Computed values

* RuNi4Al5 (P4/m), (101) surface, 10.7 Å film: SCAN+rVV10 DOS within ~0.2 eV of E_F 0.507 states/eV per atom
* Nb3Ti3Ge4 (#5), Si atom occupying a Ge lattice site (Si_Ge) (site 1 of 3), 1 out of 12: rev-vdW-DF2 (remark: doubtful: it includes the strain energy of another functional's geometry) energy of substitution -0.37 eV